DFT results

- monoclinic Zr$_{24}$W$_7$N$_{48}$Se [Cm]: r2SCAN net magnetization 0.00 μB/atom